Calculated properties

| Compound | Symmetry | Method | Remark | Energy of mixing from MnFeGa2 and MnFeIn2 in the P4/mmm structure [meV/atom] | Poisson's ratio (Hill average) | Longitudinal speed of sound in a polycrystal [km/s] | Transverse speed of sound in a polycrystal [km/s] | Elastic Debye temperature [K] |
|---|---|---|---|---|---|---|---|---|
| Mn2Fe2In3Ga | Fmmm | DFT (PBEsol) | not the ground state | 49.09 | 0.272 | 4.362 | 2.440 | 325.9 |